Computed values

According to ωB97M-V without VV10//ωB97X-D3(BJ), gaseous TaF3(OH) (name: trifluoro(hydroxo)tantalum) (remark: not checked against measurements) has a rotationally averaged electronic polarisability in the static limit of 6.81 Å^3.

According to ωB97M-V without VV10//ωB97X-D3(BJ), gaseous B(CH2Ph)Cl2 (name: (benzyl)dichloroborane) (remark: not checked against measurements) has a rotationally averaged electronic polarisability in the static limit of 18.1 Å^3.

At the ωB97M-V without VV10//ωB97X-D3(BJ) level, gaseous Si(tBu)F2 (name: (tert-butyl)difluorosilicon) (remark: not checked against measurements) shows a rotationally averaged electronic polarisability in the static limit of 11.8 Å^3.

At the ωB97M-V without VV10//ωB97X-D3(BJ) level, gaseous SiH2(NHMe2) (name: (dimethylamine)dihydridosilicon) (remark: not checked against measurements) shows a rotationally averaged electronic polarisability in the static limit of 11.3 Å^3.